InAl$_2$AsSb$_2$ [P3m1, no. 156] by DFT (r2SCAN) => volume 29.0 Å³/atom
ordered Sc$_{0.75}$In$_{0.25}$N [I4/mmm, no. 139], under 3 GPa pressure by PET-OMat-S (machine-learned potential) => lowest optical phonon at the zone centre (negative if imaginary) 173.8 cm⁻¹, mean lattice thermal conductivity at 300 K 15.78 W/(m K), lattice thermal conductivity across the c axis at 300 K 16.59 W/(m K), lattice thermal conductivity along the c axis at 300 K 14.17 W/(m K), mean lattice thermal conductivity at 300 K with a single isotope of each element 15.79 W/(m K)